| formula | space group | system | method | remark | net spin moment of the cell [μB] | largest spin moment on one atom [μB] |
|---|---|---|---|---|---|---|
| Sc2Au2SnGe | P-4m2, No. 115 | zirconium substitutional on scandium (Zr_Sc) (site 2 of 2), 1 in 8 | r2SCAN | doubtful | 0.281 | 0.023 |